Simulation summary

## lithium strontium iron fluoride (LiSrFeF6) (P21/c)
r2SCAN+U results
average second-order on-site IFC of Li atoms: 54 N/m
average second-order on-site IFC of Sr atoms: 121 N/m
average second-order on-site IFC of Fe atoms: 358 N/m
average second-order on-site IFC of F atoms: 109 N/m

## BiAl(BO3)2 (C2)
r2SCAN results
average second-order on-site IFC of Bi atoms: 248 N/m
average second-order on-site IFC of Al atoms: 470 N/m
average second-order on-site IFC of B atoms: 642 N/m
average second-order on-site IFC of O atoms: 365 N/m

## SbAsP2 (Cm)
r2SCAN+rVV10 results
average second-order on-site IFC of Sb atoms: 133 N/m
average second-order on-site IFC of As atoms: 129 N/m
average second-order on-site IFC of P atoms: 160 N/m

## Sr3In2Ge3O12 garnet
r2SCAN results
average second-order on-site IFC of Sr atoms: 142 N/m
average second-order on-site IFC of In atoms: 262 N/m
average second-order on-site IFC of Ge atoms: 542 N/m
average second-order on-site IFC of O atoms: 221 N/m

## LaYO2(CN2) (P3m1)
r2SCAN results
average second-order on-site IFC of La atoms: 234 N/m
average second-order on-site IFC of Y atoms: 199 N/m
average second-order on-site IFC of C atoms: 856 N/m
average second-order on-site IFC of O atoms: 159 N/m
average second-order on-site IFC of N atoms: 476 N/m

## HfGeS4 (Cmc21)
r2SCAN+rVV10 results
average second-order on-site IFC of Hf atoms: 251 N/m
average second-order on-site IFC of Ge atoms: 178 N/m
average second-order on-site IFC of S atoms: 150 N/m

## barium scandium vanadium oxide (Ba2ScVO6) (Fm-3m)
r2SCAN results
average second-order on-site IFC of Ba atoms: 126 N/m
average second-order on-site IFC of Sc atoms: 208 N/m
average second-order on-site IFC of V atoms: 319 N/m
average second-order on-site IFC of O atoms: 155 N/m

## Mn4GeSe8 (F-43m)
r2SCAN results
average second-order on-site IFC of Mn atoms: 118 N/m
average second-order on-site IFC of Ge atoms: 125 N/m
average second-order on-site IFC of Se atoms: 81 N/m